Computed values

r2SCAN + SOC predicts that electrons as charge carriers in trigonal GaSiS3 (P-31m, no. 162) has a Seebeck coefficient at 300 K (doping 1e+18 per cm³) of -548 μV/K, a Seebeck coefficient at 300 K (doping 1e+19 per cm³) of -351 μV/K, a Seebeck coefficient at 300 K (doping 1e+20 per cm³) of -164 μV/K and a Seebeck coefficient at 300 K (doping 1e+21 per cm³) of -46 μV/K.
r2SCAN + SOC gives electrons as charge carriers in tetragonal InAlSe2 (I4/mcm, no. 140) (remark: The undoped crystal's own electrons and holes change the coefficient by 10 μV/K or more up to 10²⁰ per cm³ at 300 K, up to 10²⁰ at 600 K and up to 10²⁰ at 900 K, and the second set's often at heavier doping and lower temperature too. Those values, of which some even have their sign reversed, hang on the overlap, and on giving electrons and holes the same relaxation time. r2SCAN can close a real gap. HSE06 gives these bands no gap) a Seebeck coefficient at 300 K (doping 1e+18 per cm³) of -1 μV/K, a Seebeck coefficient at 300 K (doping 1e+19 per cm³) of -1 μV/K, a Seebeck coefficient at 300 K (doping 1e+20 per cm³) of -5 μV/K and a Seebeck coefficient at 300 K (doping 1e+21 per cm³) of -7 μV/K.
r2SCAN + SOC gives holes in GaTaF6 (Fm-3m) a Seebeck coefficient at 300 K (doping 1e+18 per cm³) of 623 μV/K, a Seebeck coefficient at 300 K (doping 1e+19 per cm³) of 425 μV/K, a Seebeck coefficient at 300 K (doping 1e+20 per cm³) of 234 μV/K and a Seebeck coefficient at 300 K (doping 1e+21 per cm³) of 84 μV/K.
HSE06 + SOC predicts that p-type carriers in orthorhombic lanthanum ditelluride (Pma2, no. 28) has a Seebeck coefficient at 300 K (doping 1e+18 per cm³) of 132 μV/K, a Seebeck coefficient at 300 K (doping 1e+19 per cm³) of 139 μV/K, a Seebeck coefficient at 300 K (doping 1e+20 per cm³) of 104 μV/K and a Seebeck coefficient at 300 K (doping 1e+21 per cm³) of 12 μV/K.